Calculated properties

antipolar orthorhombic (Pbca) HfO₂ doped with 6.25 cat.% Al, charge-compensated by oxygen vacancies on 1.56% of the O sites, clamped to the polar phase's (001) plane at +1% biaxial strain, in its own lowest orientation, one quasi-random Hf30Al2O63 cell by LDA (remark: not checked against measurements) => relative energy (polar Pca2_1 film = 0) -3.0 meV per formula unit
bilayer of a-HfO₂ on top of a-InGaZnO₄, Ga atom (bonded to 4 O at 1.82 to 1.88 Å; 2.7 Å from the defect's centre; 5.8 Å into the amorphous InGaZnO4 from the interface) at an O vacancy (charge +2; 6.5 Å into the amorphous InGaZnO4 from the interface) in a stack by HSE06 ΔSCF (remark: atoms' shifts narrowly missed their lab check; one small model of the interface) => defect-induced shift in the Ga 2p binding energy of the same atom 0.52 eV
bare RuAl (110) substrate, surface Ru atom (bonded to 6 Al and 4 Ru, and to S of the adsorbate; 0.1 Å above the adsorbate-free surface's top heavy atom) beside reacted EtSH (split into C2H5S (on Ru) and H (on Ru)), coverage 1.00 per nm² by RPBE ΔSCF on r2SCAN+rVV10 geometries (remark: its lab check passed, but had no case like this; other products may be lower) => Ru 3d5/2 core-level shift with respect to the substrate line 0.30 eV
amorphous SiO₂ with 4.1 × 10¹⁴ Si-CH₃ groups/cm², etch step (*O)3Si(CH3) + HF(g) + HF(g) → (*O)3SiF + CH4(g) + HF(g) (HF replacing CH3, with a second HF as the proton's relay), at the Si that starts bonded to O at 1.62, O at 1.64, O at 1.67 and C at 1.85 Å, whose 1.85 Å bond breaks, 1.45 nm² cell by RPBE//r2SCAN+rVV10 (remark: r2SCAN+rVV10 missed its lab check on barriers; may include the release of crowding strain; one patch of a glass that a learned potential made; one site of one small amorphous model) => E_act (adsorbed reactants → TS) 2.48 eV, saddle-point energy relative to the separated-reactant asymptote 2.03 eV, activation energy of the reverse reaction starting from the adsorbed products 3.63 eV
clean (100) surface of TiN, reaction [C4H10O3Si]H* + Ru(EtCp)2 → [C4H10O3Si]Ru(EtCp)* + EtCpH (Ru(EtCp)2 = bis(ethylcyclopentadienyl)ruthenium) at a full inhibitor layer of butyltrihydroxysilane (bound by Si(nBu)(OH)3 → SiC4H11O3* + ½ H2; 5.6 per nm²), 1.78 nm² cell, gas at 10 Pa by transition-state theory on rev-vdW-DF2//r2SCAN+rVV10 (remark: not checked against measurements; from a constrained structure, not a true saddle; its electronic state is in doubt; the final products' energy is unknown; with estimated vibrations) => log10 of the net turnover frequency in s⁻¹ at 150 °C, neglecting competing reactions -101.0, log10 of the net turnover frequency in s⁻¹ at 250 °C, neglecting competing reactions -81.9, log10 of the net turnover frequency in s⁻¹ at 350 °C, neglecting competing reactions -68.9
beta-Si₃N₄, pair made of an oxygen interstitial defect and an oxygen interstitial defect (Oᵢ–Oᵢ), charge -2, on the N site with 3 Si at 1.73 to 1.74 Å, atom: O with 3 Si at 1.67 to 2.00 Å, part of the defect by r2SCAN ΔSCF (remark: such values missed their lab check) => O 1s core-level shift with respect to O_N in the +1 charge state -4.47 eV, initial-state term of ΔEB(O 1s) (reference: O on the N site, defect charge +1) -4.65 eV, O 1s XPS shift due to final-state effects (referenced to oxygen substituting for nitrogen in the +1 charge state) 0.18 eV
amorphous In-Y oxide (In:Y = 5:1) by HSE06 (remark: a learned potential made the glass; not checked against measurements) => fraction of the lowest unoccupied orbital localized on In 41 %, fraction of the lowest unoccupied orbital localized on Y 3 %, fraction of the lowest unoccupied orbital localized on O 56 %
amorphous InGaZnO4, In atom (bonded to 6 O at 2.11 to 2.32 Å), defect-free, quenched sample 3 by r2SCAN (remark: such values missed their lab check, which had only other elements; a learned potential made the glass) => quadrupole coupling constant C_Q of ¹¹⁵In -178 MHz, EFG asymmetry parameter η 0.52
oxygen vacancy in amorphous In–Ga–Zn–O (In:Ga:Zn = 2:1:3), 162-atom sample no. 6 by HSE06 (relaxed in HSE06) + transition-state theory with r2SCAN prefactors (remark: a learned potential made the glass; not checked against measurements) => log10 of the defect diffusion coefficient in cm²/s at 200 °C, with the Fermi level at the CBM and trapping at charge 0 -15.2
reaction IrCp(CO)2(g) + 1/6 (CH3)3CNH2(g) → Ir(s) + CpH(g) + 1/6 CH3CCH(g) + 1/6 HCN(g) + 2 CO(g) by r2SCAN+rVV10//rev-vdW-DF2 (remark: this method missed its lab check, putting depositions too far uphill) => ΔE_rxn (electronic) 2.28 eV, thermodynamic driving force as ΔG of reaction at 200 °C, each gas at 1 bar 0.57 eV, thermodynamic driving force as ΔG of reaction at 300 °C, each gas at 1 bar 0.25 eV, thermodynamic driving force as ΔG of reaction at 400 °C, each gas at 1 bar -0.06 eV
rutile SnO₂ [No. 136], pair made of a nitrogen dopant on an oxygen site and a hydrogen interstitial defect (N_{O}–Hᵢ), charge +1, spin 1/2, about Cs symmetry, nucleus: Sn with 5 O at 2.02 to 2.24 Å and 1 N at 2.10 Å, 2.1 Å from the atom with the most spin, mean of 2 alike by HSE06 (remark: a lower, rearranged state exists; the isotropic part lacks core polarization) => principal ¹¹⁹Sn hyperfine coupling constant of smallest magnitude 397 MHz, A(¹¹⁹Sn) principal value (middle in magnitude) 397 MHz, tin-119 hyperfine tensor eigenvalue with the largest absolute value 427 MHz
single gas-phase pair of neutral Pd and Hg atoms, lowest electronic state found, positive if the Hg end is positive by scalar-relativistic r2SCAN => permanent dipole moment (PDM) at R = 1.5 Å 0.42 D, permanent dipole moment (PDM) at R = 1.6 Å -0.01 D, permanent dipole moment (PDM) at R = 1.8 Å -0.34 D, permanent dipole moment (PDM) at R = 2 Å -0.35 D, permanent dipole moment (PDM) at R = 2.2 Å -0.32 D, permanent dipole moment (PDM) at R = 2.4 Å -0.28 D
Mo(NH₃)Br₄_ads → MoBr₄_ads + NH₃_ads on Mo₂N(001) (β phase, Mo/N surface termination) by rev-vdW-DF2 (remark: this method puts whole depositions too far uphill; the program warned about an electronic state) => reaction energy relative to isolated adsorbed species, without coadsorbate interactions -0.36 eV
clean C54 TiSi₂(001) surface, surface Ti atom (bonded to 7 Si, and to C of the adsorbate; 0.1 Å above the adsorbate-free surface's top heavy atom) beside intact adsorbed AlMe3, coverage 0.64 per nm² by PBEsol ΔSCF on r2SCAN+rVV10 geometries (remark: its lab check passed, but had no case like this; the thin slab distorts; the surface is metastable, as it has a lower form; a bond of the surface opens) => Ti 2p3/2 core-level shift with respect to the substrate line 0.67 eV
AlN(101̄0) passivated with NH₂ on Al and H on N, one on each top-layer atom, reaction N-H* + N-AlMe(OiPr)* → (N)2Al(OiPr)* + CH4 (later ligand exchange; following N-H* + AlMe2(OiPr) → N-AlMe(OiPr)* + CH4; the grafted Al is bonded to one N and one NH2 of the surface), 0.93 nm² cell by rev-vdW-DF2//r2SCAN+rVV10 (remark: r2SCAN+rVV10 missed its lab check on barriers; may be largely strain) => barrier height 1.53 eV, reverse reaction barrier relative to the adsorbed product state 1.27 eV
Mo(110) (clean surface), surface Mo atom (bonded to 10 Mo, and to 2 C and N of the adsorbate; 0.1 Å below the adsorbate-free surface's top heavy atom) beside intact adsorbed benzotriazole, coverage 0.89 per nm² by PBEsol ΔSCF on r2SCAN+rVV10 geometries (remark: its lab check passed, but had no case like this) => Mo 3d5/2 core-level binding energy (CLBE, Fermi-level reference, aligned to one measured peak) 227.74 eV, Mo 3d5/2 core-level shift with respect to the substrate line -0.16 eV
bare Ru(0001) slab, (cyclopentadienyl)tris(dimethylamido)hafnium adsorbed on a full inhibitor layer of 1,2,4-triazole (bound by triazole → C2H3N3*; 3.8 per nm²), less one molecule per cell,, 1.57 nm² cell, gas at 10 Pa by transition-state theory on rev-vdW-DF2//r2SCAN+rVV10 (remark: not checked against measurements; with estimated vibrations) => log10 of the equilibrium fractional coverage by the intact molecule at 250 °C, ignoring reactions -6.1
amorphous Al₂O₃ surface bearing 7.2 OH groups per nm², MoO2Br2 adsorbed on a full inhibitor layer of aniline (bound by aniline + OH* → C6H6N* + H2O; 4.5 per nm²), 1.11 nm² cell, gas at 10 Pa by transition-state theory on r2SCAN+rVV10 (remark: not checked against measurements; one patch of a glass that a learned potential made; the slab has a lower form; with estimated vibrations) => log10 of the equilibrium fractional coverage by the intact molecule at 400 °C, ignoring reactions -11.6
the transition state of the gas-phase reaction Ru(C2H5)Cp(CO)2 + SiF(OSiH3)3 → RuCpF(CO)2 + Si(OSiH3)3(CH2CH3), singlet path; second reactant: a molecular model of a fluoride; surface modeled: silica by ωB97X-D3(BJ) => Si-C distance (forming bond) 1.89 Å, Mayer bond order between the bond-forming Si and C atoms 1.02
the aqueous cleavage of the Si-C bond of Si(OH)3-CH2SiH3 (a cluster model of SiC or SiCO) by acid hydrolysis with H3O⁺, 1 further explicit water, etchant at 1 mol/L, dissociative path by ωB97M-V/SMD//B3LYP-D4 (remark: this method missed its lab check; with so few waters the separated reactants lie too high, so the etchant seems too reactive) => free energy of the pre-reaction complex with respect to the isolated reactants at 25 °C 23.1 kJ/mol, TS1 Gibbs energy minus the sum of the isolated reactant Gibbs energies (H transfer, T = 25 °C) 152.0 kJ/mol, ΔG(IM1) vs. separated reactants (bond intact, 25 °C) 122.4 kJ/mol, ΔG(INT2) vs. separated reactants (bond broken, site left vacant, 25 °C) 101.2 kJ/mol, ΔG of the product complex vs. separated reactants (25 °C) -32.9 kJ/mol
single gas-phase pair of neutral Sc and Xe atoms, lowest electronic state found, relative to the separate atoms by scalar-relativistic MP2 (remark: not checked against measurements) => interatomic potential energy U(r) at r = 0.9 Å 280.3 eV, interatomic potential energy U(r) at r = 1 Å 193.3 eV, interatomic potential energy U(r) at r = 1.1 Å 132.5 eV, interatomic potential energy U(r) at r = 1.2 Å 91.89 eV, interatomic potential energy U(r) at r = 1.3 Å 65.26 eV, interatomic potential energy U(r) at r = 1.4 Å 46.81 eV
the gas-phase addition MoO2Cl2 + HCl → MoO(OH)Cl3 by PW6B95-D3(BJ)//ωB97X-D3(BJ) (remark: not checked against measurements; part of the path wasn't followed, so the barrier may be higher) => 298 K activation enthalpy for the singlet channel measured from the separated-reactant asymptote 60.0 kJ/mol
a shorted capacitor of wurtzite AlN (0001) between O-ended RuO2(101) electrodes, 8 cation planes thick, rutile RuO2 strained to fit the film, single domain, at the interface that the polarization points away from by r2SCAN+rVV10 (remark: not checked against measurements; an electrode reconstructed; an interface reacted) => interfacial Al–Ru contact density (Al in the film, Ru in the electrode) 12.0 per nm², min. contact length (film Al to electrode Ru) 3.02 Å, average Al–Ru contact length (Al in the film, Ru in the electrode) 3.12 Å
Al(CH₃)ClI on Al-terminated Al₃Ti(110) by rev-vdW-DF2 (remark: this method missed its lab check on binding energies; some starts fell apart, so it may be short-lived) => ΔG of adsorption at 200 °C and a pressure of 10 Pa, harmonic adsorbate model -0.54 eV, ΔG of adsorption at 300 °C and a pressure of 10 Pa, harmonic adsorbate model -0.27 eV, ΔG of adsorption at 400 °C and a pressure of 10 Pa, harmonic adsorbate model 0.00 eV